Computed values

(100) MnCr$_{2}$TaO$_{8}$ surface (space group Cmmm), 9.5 Å film by LDA (remark: not the ground state; doubtful: it includes the strain energy of another functional's geometry) => γ$_{surf}$ 1.32 J m⁻²
BaYPt$_{2}$ (space group P4/mmm) by HSE12 => calculated band gap E$_{g}$ 0.00 eV
La$_{4}$Y$_{4}$SnGe$_{3}$O$_{2}$ (space group Amm2) by SevenNet-0 (machine-learned potential) => bulk modulus 69 GPa
MnPd$_{4}$Cu$_{4}$ (space group I4/mmm) by HSE06 => net magnetic moment μ 0.52 μB/atom
PuSi (space group Pnma) by LDA => density of states within about 0.4 eV of the Fermi energy 2.891 states/eV per atom, degree of spin polarisation around E$_{F}$ 79.53 %, maximum local spin moment 4.899 μB
Sr$_{2}$PdCuAs$_{2}$ (space group P-6m2) by r2SCAN => a 4.261 Å, c lattice constant 8.811 Å
Tl2GeF6 (space group Fm-3m), (110) surface, 6.0 Å film by WC => calculated lowest direct bandgap 4.988 eV
(101) Sr$_{2}$PdIn$_{2}$Sn$_{4}$ surface (space group I4/mmm), 17.0 Å film by r2SCAN => work function Φ 3.82 eV
Y$_{4}$SiSeS$_{2}$ (space group P2/m) by HSE06 => density of states within about 0.4 eV of the Fermi energy 0.282 states/eV per atom, Voigt–Reuss–Hill shear modulus 54.88 GPa, modulus of elasticity (Hill average) 135.0 GPa, Poisson's ratio ν$_{H}$ in the Hill approximation 0.230
(010) TiV$_{4}$Cr surface (space group C2/m), 10.4 Å film by optB88-vdW => work function Φ 4.17 eV
(001) ScHfNi surface (space group Pnma), 3.8 Å film by r2SCAN+rVV10 => density of states within about 0.2 eV of the Fermi energy 1.267 states/eV per atom
AgAuPdSn (space group F-43m) by BEEF-vdW (remark: doubtful: it includes the strain energy of another functional's geometry) => ΔE$_{f}$ -0.17 eV/atom